DFT results

tetragonal Ta₂VRu (#123) / r²SCAN / ⟨V_Bader⟩(Ta): 15.9 Å³ / ⟨V_Bader⟩(V): 11.8 Å³ / ⟨V_Bader⟩(Ru): 18.6 Å³